According to DFT (r2SCAN), an O atom (neighbours Zn at 1.94 Å (which has 3 O), Zn at 2.01 Å (5 O), Zn at 2.01 Å (4 O), Zn at 2.06 Å (4 O); 2.79 Å from the defect) at an O vacancy (charge +1; the missing O was bonded to 4 Zn; nearest metals Zn at 1.8 Å, Zn at 1.9 Å, Zn at 2.4 Å, Zn at 3.0 Å and Zn at 3.1 Å) in amorphous Ga-Zn oxide (Ga:Zn = 1:5) (remark: a learned potential made the glass; this form is never the stable one in HSE06) has a net s spin on the atom (in its PAW sphere) of 0.004 electrons and a net p spin on the atom (in its PAW sphere) of 0.046 electrons.

At the HSE06 on r2SCAN geometries level, a Ga atom (neighbours O at 1.88, 1.89, 1.89, 1.93 and 2.06 Å; nearest metal Ga at 2.97 Å; 4.84 Å from the defect) at an O vacancy (charge +1; the missing O was bonded to 3 Ga; nearest metals Ga at 1.8 Å, Ga at 2.2 Å, Ga at 2.4 Å, Ga at 3.4 Å and Ga at 3.5 Å) in amorphous In-Ga mixed oxide with a molar In-to-Ga ratio of 1:5 (remark: a learned potential made the glass; this form is never the stable one in HSE06) shows a net s spin on the atom (in its PAW sphere) of 0.001 electrons, a net p spin on the atom (in its PAW sphere) of 0.001 electrons and a net d spin on the atom (in its PAW sphere) of 0.001 electrons.

According to HSE06 on r2SCAN geometries, an H atom (neighbours Zn at 1.73 Å (which has 4 O), Zn at 2.13 Å (5 O); nearest O at 2.12 and 2.66 Å) with the most spin in its sphere at interstitial H (charge 0; as H on metal; nearest metals Zn at 1.7 Å, Zn at 2.1 Å, Zn at 2.8 Å, Zn at 3.0 Å and Zn at 3.1 Å) in amorphous In-Zn oxide (In:Zn = 1:3) (remark: a learned potential made the glass; the structure isn't a minimum in HSE06; this form is never the stable one in HSE06) has a net s spin on the atom (in its PAW sphere) of 0.256 electrons.

According to LAK on r2SCAN geometries, an O atom (neighbours Ga at 1.88 Å (which has 5 O), Zn at 2.06 Å (4 O), Zn at 2.07 Å (4 O), In at 2.21 Å (6 O); H at 2.21 Å; 2.21 Å from the defect) at interstitial H (charge 0; as H on metal; nearest metals Zn at 1.8 Å, Zn at 1.9 Å, In at 2.0 Å, Zn at 2.4 Å and Ga at 3.2 Å) in amorphous multicomponent oxide with In, Ga and Zn cations in a mole ratio of 2:1:1 (remark: a learned potential made the glass; this form is never the stable one in HSE06) has a net s spin on the atom (in its PAW sphere) of 0.006 electrons and a net p spin on the atom (in its PAW sphere) of 0.099 electrons.

According to LAK on r2SCAN geometries, a Ga atom (neighbours O at 1.83, 1.86, 1.87 and 1.91 Å; nearest metal Zn at 2.84 Å; 3.62 Å from the defect) at an O vacancy (charge +1; the missing O was bonded to 1 Ga and 2 Zn; nearest metals Zn at 1.6 Å, Ga at 1.8 Å, Zn at 2.4 Å, Ga at 3.2 Å and Zn at 3.4 Å) in amorphous Ga-Zn mixed oxide with a molar Ga-to-Zn ratio of 1:2 (remark: a learned potential made the glass; this form is never the stable one in HSE06) has a net s spin on the atom (in its PAW sphere) of -0.001 electrons, a net p spin on the atom (in its PAW sphere) of -0.001 electrons and a net d spin on the atom (in its PAW sphere) of 0.000 electrons.

At the HSE06 on r2SCAN geometries level, a Ga atom (neighbours O at 1.83, 1.89 and 1.90 Å; H at 1.57 Å; nearest metal Ga at 3.00 Å; 1.57 Å from the defect) at an O vacancy holding one H (charge 0; as H on metal; the missing O was bonded to 3 Ga; nearest metals Ga at 1.7 Å, Ga at 2.2 Å, Ga at 2.4 Å, Ga at 3.1 Å and Zn at 3.5 Å) in amorphous Ga-Zn oxide (Ga:Zn = 5:1) (remark: a learned potential made the glass; this form is never the stable one in HSE06) shows a net s spin on the atom (in its PAW sphere) of -0.006 electrons, a net p spin on the atom (in its PAW sphere) of 0.005 electrons and a net d spin on the atom (in its PAW sphere) of 0.012 electrons.

According to HSE06 on r2SCAN geometries, an In atom (neighbours O at 2.06, 2.10, 2.11 and 2.12 Å; H at 2.41 Å; nearest metal In at 3.48 Å; 2.41 Å from the defect) at an O vacancy holding two H (charge +1; as two H on metals; the missing O was bonded to 3 In; nearest metals In at 2.1 Å, In at 2.1 Å, In at 2.2 Å, Zn at 3.3 Å and Zn at 3.4 Å) in amorphous In-Zn mixed oxide with a molar In-to-Zn ratio of 5:1 (remark: a learned potential made the glass; the structure isn't a minimum in HSE06; this form is never the stable one in HSE06) has a net s spin on the atom (in its PAW sphere) of -0.005 electrons, a net p spin on the atom (in its PAW sphere) of -0.002 electrons and a net d spin on the atom (in its PAW sphere) of 0.005 electrons.

According to LAK on r2SCAN geometries, an In atom (neighbours O at 2.12, 2.14, 2.16, 2.17 and 2.32 Å; nearest metal Zn at 3.07 Å; 5.14 Å from the defect) at an O vacancy holding one H (charge 0; as H on metal; the missing O was bonded to 4 In; nearest metals In at 2.1 Å, In at 2.2 Å, In at 2.6 Å, In at 2.7 Å and Ga at 3.6 Å) in amorphous InGaZnO4 with a low mass density of 5.53 g cm⁻³ (remark: a learned potential made the glass; this form is never the stable one in HSE06) has a net s spin on the atom (in its PAW sphere) of 0.000 electrons, a net p spin on the atom (in its PAW sphere) of -0.001 electrons and a net d spin on the atom (in its PAW sphere) of 0.000 electrons.

According to LAK on r2SCAN geometries, an H atom (neighbours Zn at 1.63 Å (which has 3 O), Zn at 1.87 Å (4 O), In at 2.42 Å (5 O); nearest O at 2.20 and 2.65 Å) at interstitial H (charge 0; as H on metal; nearest metals Zn at 1.6 Å, Zn at 1.9 Å, In at 2.4 Å, Zn at 3.1 Å and Zn at 3.2 Å) in amorphous In-Zn mixed oxide with a molar In-to-Zn ratio of 1:1 (remark: a learned potential made the glass; the structure isn't a minimum in HSE06; this form is never the stable one in HSE06) has a net s spin on the atom (in its PAW sphere) of 0.114 electrons.

According to HSE06 on r2SCAN geometries, a Ga atom (neighbours O at 1.83, 1.85, 1.85 and 1.86 Å; nearest metal Zn at 3.05 Å; 4.88 Å from the defect) at an O vacancy (charge +1; the missing O was bonded to 3 Ga; nearest metals Ga at 1.8 Å, Ga at 2.0 Å, Ga at 2.1 Å, Zn at 3.3 Å and Zn at 3.6 Å) in amorphous Ga-Zn oxide (Ga:Zn = 1:1) (remark: a learned potential made the glass; this form is never the stable one in HSE06) has a net s spin on the atom (in its PAW sphere) of 0.003 electrons, a net p spin on the atom (in its PAW sphere) of 0.003 electrons and a net d spin on the atom (in its PAW sphere) of 0.001 electrons.

According to LAK on r2SCAN geometries, a Zn atom (neighbours O at 1.95, 1.96, 2.00 and 2.14 Å; H at 1.67 Å; nearest metal Zn at 2.82 Å; 1.67 Å from the defect) at interstitial H (charge 0; as H on metal; nearest metals Zn at 1.7 Å, In at 2.2 Å, Zn at 2.4 Å, Zn at 2.6 Å and Zn at 3.2 Å) in amorphous In-Ga-Zn oxide (In:Ga:Zn = 1:1:2) (remark: a learned potential made the glass; the structure isn't a minimum in HSE06; this form is never the stable one in HSE06) has a net s spin on the atom (in its PAW sphere) of -0.011 electrons, a net p spin on the atom (in its PAW sphere) of -0.001 electrons and a net d spin on the atom (in its PAW sphere) of 0.109 electrons.

According to DFT (r2SCAN), an In atom (neighbours O at 2.02, 2.06, 2.07 and 2.08 Å; nearest metal In at 3.14 Å; 3.05 Å from the defect) at an O vacancy holding one H (charge 0; as H on metal; the missing O was bonded to 3 In; nearest metals In at 2.1 Å, In at 2.1 Å, In at 3.1 Å, In at 3.7 Å and Ga at 3.7 Å) in amorphous In-Ga-Zn oxide (In:Ga:Zn = 10:1:1) (remark: a learned potential made the glass; it may ionize in a larger cell; this form is never the stable one in HSE06) has a net s spin on the atom (in its PAW sphere) of 0.012 electrons, a net p spin on the atom (in its PAW sphere) of 0.007 electrons and a net d spin on the atom (in its PAW sphere) of 0.001 electrons.

At the HSE06 on r2SCAN geometries level, an In atom (neighbours O at 2.09, 2.11, 2.12, 2.22 and 2.29 Å; nearest metal Ga at 3.13 Å; 5.04 Å from the defect) at an O vacancy holding one H (charge 0; as H on metal; the missing O was bonded to 1 In and 2 Ga; nearest metals Ga at 1.9 Å, In at 1.9 Å, Ga at 2.1 Å, Ga at 3.1 Å and Ga at 3.6 Å) in amorphous multicomponent oxide with In, Ga and Zn cations in a mole ratio of 2:3:1 (remark: a learned potential made the glass; this form is never the stable one in HSE06) shows a net s spin on the atom (in its PAW sphere) of 0.002 electrons, a net p spin on the atom (in its PAW sphere) of 0.001 electrons and a net d spin on the atom (in its PAW sphere) of 0.001 electrons.

According to HSE06 on r2SCAN geometries, an In atom (neighbours O at 2.08, 2.09, 2.15 and 2.32 Å; nearest metal Zn at 3.01 Å; 2.03 Å from the defect) with the most spin in its sphere at an O vacancy (charge +1; the missing O was bonded to 4 In; nearest metals In at 2.0 Å, In at 2.4 Å, In at 2.6 Å, In at 2.6 Å and Zn at 3.3 Å) in amorphous multicomponent oxide with In, Ga and Zn cations in a mole ratio of 5:1:3 (remark: a learned potential made the glass; it may ionize in a larger cell) has a net s spin on the atom (in its PAW sphere) of 0.138 electrons, a net p spin on the atom (in its PAW sphere) of 0.072 electrons and a net d spin on the atom (in its PAW sphere) of 0.008 electrons.

At the DFT (r2SCAN) level, a Zn atom (neighbours O at 1.92, 1.99 and 2.06 Å; nearest metal Zn at 2.99 Å; 1.9 Å from the defect) at an O vacancy (charge +1; the missing O was bonded to 4 Zn; nearest metals Zn at 1.8 Å, Zn at 1.9 Å, Zn at 2.0 Å, Zn at 2.5 Å and Zn at 3.2 Å) in amorphous In-Zn mixed oxide with a molar In-to-Zn ratio of 1:5 (remark: a learned potential made the glass; this form is never the stable one in HSE06) shows a net s spin on the atom (in its PAW sphere) of 0.026 electrons, a net p spin on the atom (in its PAW sphere) of 0.034 electrons and a net d spin on the atom (in its PAW sphere) of 0.010 electrons.

At the LAK on r2SCAN geometries level, a Zn atom (neighbours O at 1.95, 1.99, 2.04 and 2.44 Å; nearest metal Zn at 2.97 Å; 1.84 Å from the defect) at an O vacancy (charge +1; the missing O was bonded to 4 Zn; nearest metals Zn at 1.8 Å, Zn at 1.8 Å, Zn at 1.9 Å, Zn at 2.1 Å and Ga at 3.4 Å) in amorphous multicomponent oxide with In, Ga and Zn cations in a mole ratio of 5:1:6 (remark: a learned potential made the glass; it may ionize in a larger cell; this form is never the stable one in HSE06) shows a net s spin on the atom (in its PAW sphere) of 0.032 electrons, a net p spin on the atom (in its PAW sphere) of 0.034 electrons and a net d spin on the atom (in its PAW sphere) of 0.007 electrons.

At the HSE06 on r2SCAN geometries level, an H atom (neighbours In at 1.91 Å (which has 3 O), Zn at 1.99 Å (4 O), Zn at 2.07 Å (4 O); nearest O at 2.47 and 2.48 Å) at an O vacancy holding one H (charge 0; as H on metal; the missing O was bonded to 3 In; nearest metals In at 2.0 Å, In at 2.0 Å, In at 2.7 Å, In at 3.4 Å and In at 3.5 Å) in amorphous In-Zn mixed oxide with a molar In-to-Zn ratio of 2:1 (remark: a learned potential made the glass; it may ionize in a larger cell; this form is never the stable one in HSE06) shows a net s spin on the atom (in its PAW sphere) of 0.012 electrons.

At the DFT (r2SCAN) level, an O atom (neighbours Zn at 2.04 Å (which has 5 O), In at 2.10 Å (5 O), In at 2.15 Å (6 O); 3.18 Å from the defect) at an O vacancy (charge +1; the missing O was bonded to 2 In and 1 Zn; nearest metals Zn at 1.7 Å, In at 2.1 Å, In at 2.1 Å, Zn at 2.9 Å and Zn at 3.2 Å) in amorphous In-Zn mixed oxide with a molar In-to-Zn ratio of 1:2 (remark: a learned potential made the glass; this form is never the stable one in HSE06) shows a net s spin on the atom (in its PAW sphere) of 0.003 electrons and a net p spin on the atom (in its PAW sphere) of 0.069 electrons.

At the DFT (r2SCAN) level, a Zn atom (neighbours O at 1.94, 2.01, 2.02 and 2.15 Å; nearest metal In at 3.02 Å; 2.1 Å from the defect) at an O vacancy (charge +1; the missing O was bonded to 1 In, 2 Ga and 1 Zn; nearest metals In at 1.8 Å, Ga at 2.1 Å, Zn at 2.1 Å, Ga at 2.2 Å and In at 3.8 Å) in amorphous multicomponent oxide with In, Ga and Zn cations in a mole ratio of 3:1:2 (remark: a learned potential made the glass; it may ionize in a larger cell; this form is never the stable one in HSE06) shows a net s spin on the atom (in its PAW sphere) of 0.003 electrons, a net p spin on the atom (in its PAW sphere) of 0.002 electrons and a net d spin on the atom (in its PAW sphere) of 0.003 electrons.

At the LAK on r2SCAN geometries level, a Ga atom (neighbours O at 1.86, 1.86, 1.89 and 1.99 Å; nearest metal Ga at 3.05 Å; 3.23 Å from the defect) at an O vacancy (charge +1; the missing O was bonded to 3 Ga; nearest metals Ga at 1.6 Å, Ga at 1.9 Å, Ga at 2.1 Å, Zn at 3.2 Å and Ga at 3.2 Å) in amorphous Ga-Zn mixed oxide with a molar Ga-to-Zn ratio of 2:1 (remark: a learned potential made the glass; this form is never the stable one in HSE06) shows a net s spin on the atom (in its PAW sphere) of 0.003 electrons, a net p spin on the atom (in its PAW sphere) of 0.003 electrons and a net d spin on the atom (in its PAW sphere) of 0.001 electrons.

At the LAK on r2SCAN geometries level, an O atom (neighbours Ga at 1.88 Å (which has 4 O), In at 2.03 Å (4 O), In at 2.19 Å (5 O); 2.25 Å from the defect) at an O vacancy (charge +1; the missing O was bonded to 3 In and 1 Ga; nearest metals In at 1.9 Å, In at 2.1 Å, Ga at 2.4 Å, In at 2.6 Å and In at 3.8 Å) in amorphous In-Ga mixed oxide with a molar In-to-Ga ratio of 1:1 (remark: a learned potential made the glass; this form is never the stable one in HSE06) shows a net s spin on the atom (in its PAW sphere) of 0.006 electrons and a net p spin on the atom (in its PAW sphere) of 0.051 electrons.

At the HSE06 on r2SCAN geometries level, an O atom (neighbours Ga at 1.93 Å (which has 5 O), Ga at 1.96 Å (3 O), In at 2.19 Å (5 O); 2.74 Å from the defect) at an O vacancy holding two H (charge +1; as H2; the missing O was bonded to 3 Ga; nearest metals Ga at 1.9 Å, Ga at 2.4 Å, Ga at 2.8 Å, Ga at 3.0 Å and Ga at 3.2 Å) in amorphous multicomponent oxide with In, Ga and Zn cations in a mole ratio of 1:4:1 (remark: a learned potential made the glass; this form is never the stable one in HSE06) shows a net s spin on the atom (in its PAW sphere) of 0.008 electrons and a net p spin on the atom (in its PAW sphere) of 0.047 electrons.

According to HSE06 on r2SCAN geometries, a Zn atom (neighbours O at 1.92, 1.97, 2.10 and 2.38 Å; H at 1.78 Å; nearest metal Zn at 2.72 Å; 1.78 Å from the defect) at interstitial H (charge 0; as H on metal; nearest metals Zn at 1.8 Å, Ga at 2.6 Å, Zn at 2.8 Å, In at 2.8 Å and In at 3.1 Å) in amorphous In-Ga-Zn oxide (In:Ga:Zn = 4:2:3) (remark: a learned potential made the glass; the structure isn't a minimum in HSE06; this form is never the stable one in HSE06) has a net s spin on the atom (in its PAW sphere) of 0.006 electrons, a net p spin on the atom (in its PAW sphere) of 0.023 electrons and a net d spin on the atom (in its PAW sphere) of 0.036 electrons.

At the DFT (r2SCAN) level, an In atom (neighbours O at 2.07, 2.10, 2.10, 2.24 and 2.33 Å; nearest metal Zn at 3.06 Å; 4.61 Å from the defect) at an O vacancy (charge +1; the missing O was bonded to 2 Ga and 1 Zn; nearest metals Ga at 1.6 Å, Zn at 1.8 Å, Ga at 2.0 Å, Ga at 3.3 Å and Ga at 3.4 Å) in amorphous multicomponent oxide with In, Ga and Zn cations in a mole ratio of 1:1:4 (remark: a learned potential made the glass; it may ionize in a larger cell; this form is never the stable one in HSE06) shows a net s spin on the atom (in its PAW sphere) of 0.011 electrons, a net p spin on the atom (in its PAW sphere) of 0.004 electrons and a net d spin on the atom (in its PAW sphere) of 0.000 electrons.